First-principles data

formula & symmetry & case & functional & remark & result \\
\hline
AlN & - & Hf–H defect pair (Hf_Al–H_i), charge -1, spin 1/2, about C1 symmetry, nucleus: Hf with 1 H at 1.86 Å and 4 N at 2.03 to 2.15 Å, part of the defect and with the most spin & HSE06 hybrid DFT & - & ∫(ρ↑ − ρ↓) dV over the atom's Voronoi cell 0.314 electrons; PAW-sphere s spin population of the atom 0.004 electrons; PAW-sphere p spin population of the atom 0.014 electrons; d-projected spin magnetization within the atom's PAW sphere 0.183 electrons \\
bare α-quartz SiO2(0001), closed by siloxane bridges & - & band of the rock of CH3 bonded to N (the 3rd highest in wavenumber of 4 such; one mode per cell) at the reacting site after the step SiMe3(NMe2) → SiMe3* + NMe2*, 1.4 nm² cell & rev-vdW-DF2 & not checked against measurements; the product may have lower forms & IR intensity per cell from the dynamic dipole normal to the surface 0.0 km/mol \\
Si2Cl6 on N(CH3)2-covered, Si-terminated Mo3Si(110) (N(CH3)2 coverage 3.0 nm⁻²) & - & 1.35 nm² cell & optB88-vdW//rev-vdW-DF2 & the same calculation in rev-vdW-DF2 missed its lab check on clean surfaces & surface binding energy of the adsorbate, Eb (negative if bound) -0.65 eV \\
elementary step N2* → 2N* on the Rh(100) surface & - & - & RPBE//rev-vdW-DF2 & not checked against measurements & energy change of the surface reaction, each species adsorbed on its own -0.34 eV \\
Nb(110) + 3.3 F nm⁻² (terrace) & - & etch step *NbF + *F → NbF2(g) (the Nb is an adatom, and takes F from the terrace), 1.23 nm² cell & rev-vdW-DF2//r2SCAN+rVV10 & not checked against measurements; a higher saddle may lie on the way; the open-shell product is less sure & effective barrier including desorption, defined as the largest rise from any state to a later state 4.52 eV \\
AlGa7As8 & F-43m & Y at the Ga position (YGa), an ordered alloy, on the 24g site with 4 As neighbours at a mean 2.46 Å & HSE06 hybrid DFT & - & shortest Y–As separation, defect charge 0 2.68 Å; magnitude of the Y displacement from its lattice site for defect charge 0 0.13 Å \\
In-Ga-O in the amorphous phase (In:Ga at. ratio 1:2) & - & O atom (bonded to 3 Ga; 3.66 Å from the defect) (the lower in coupling of 2 such) at interstitial H (charge -1; as a hydroxyl; nearest metals Ga at 2.4 Å, Ga at 2.4 Å, Ga at 2.5 Å, Ga at 2.7 Å and In at 2.9 Å) & r2SCAN meta-GGA & such values missed their lab check; a learned potential made the glass; metals trap two of the electrons, and in HSE06 such forms are almost never as stable as charge +1; includes a lasting rearrangement of the glass & ¹⁷O NMR quadrupolar coupling parameter C_Q 4.90 MHz; EFG tensor asymmetry 0.85 \\
4H-SiC & - & Rh at an interstitial site (Rh_i), 4H polytype, charge +2, spin 1/2, about Cs symmetry, nucleus: C with 4 Si at 1.86 to 2.01 Å and 1 Rh at 2.22 Å, 2.22 Å from the atom with the most spin & HSE06 hybrid DFT & - & ¹³C isotropic hyperfine parameter a_iso 46.6 MHz; ¹³C anisotropic hyperfine parameter b (A∥ = a + 2b) 6.76 MHz; ∫(ρ↑ − ρ↓) dV over the atom's Voronoi cell 0.069 electrons; PAW-sphere s spin population of the atom 0.007 electrons; PAW-sphere p spin population of the atom 0.032 electrons \\
Al replacing Hf in the TiN(001)/m-HfO2(010)/TiN(001) stack with 7.5 additional O per square nanometre & - & 8.5 Å from the electrode's outer plane at interface 1, in the monoclinic HfO2, at a site bonded to 7 O, 9.4×10¹³ per cm² & HSE06 hybrid DFT & one site in one model & defect charge state in electronic equilibrium with the electrode -1 e; number of electrons the electrode gains from the defect, from Bader analysis -0.39; distance from the Al atom to its nearest bonded neighbour, O 1.870 Å; Bader charge of the Al atom 2.59 e \\
short-circuited TiN(111)/Al0.67Sc0.33N(0001)/TiN(111) capacitor with a wurtzite film and Ti-terminated electrodes & - & 8 cation planes thick, ordered alloy with zigzag chains of the rarer cation, rock-salt TiN strained to fit the film, abrupt single-domain model, with Ta in place of the metal of the electrode's first plane at its top interface, polarized toward the top interface & TASK on r2SCAN+rVV10 geometries & not checked against measurements; the electrode is strained by up to 5.6% & out-of-plane electric field in the film (negative when opposite to the polarization) 5.5 MV/cm \\
AlSc & Pm-3m & Ir diffusing by the vacancy mechanism, on Sc's site, paired with a vacancy of Sc & r2SCAN meta-GGA & - & m_Ir at the TS 0 μB; defect relaxation volume in the saddle-point configuration -9.5 Å^3; minimum Ir-Al distance at the transition state 2.41 Å; minimum Ir-Sc distance at the transition state 2.68 Å \\
Ge(100)-p(2×2) (clean, buckled dimers) & - & Cl atom (in Cl2Si; bonded to Si; one of 2 alike) of the adsorbed product of the step SiCl3* → SiCl2* + Cl* (earlier: Si2Cl6 dissociates at its bond to SiCl3; SiCl3 = trichlorosilyl), coverage 0.78 per nm² & r2SCAN+rVV10 & the product may have lower forms & length of the Cl–Si bond 2.05 Å; Δz above the uppermost heavy atom of the adsorbate-free surface 3.2 Å \\